DFT results

Pt5Au in P4/mmm (+2.4% biaxial strain in the (001) plane, other dimensions held) was studied in BEEF-vdW (remark: without LO-TO splitting), where its top zone-centre optical mode equals 153 1/cm.